Calculated properties

AlB3P2As2 [Cmm2]
functional: PET-OMat-S (machine-learned potential)
volume: 15 Å³/atom

ordered Cs0.25K0.25Rb0.5MgBi [I4mm]
functional: r²SCAN+D3(BJ)-ATM+SOC
formation energy: -0.6 eV/atom

Sr2InRh3O8 [R3m]
functional: DFT (r2SCAN)
remark: doubtful
hole mass (harmonic mean over directions): 2.689 m_e

InNbTa2 [P4/mmm], at the lattice parameters of Zr2NbIn
functional: DFT (r2SCAN)
resistivity at 300 K: 51 μΩ cm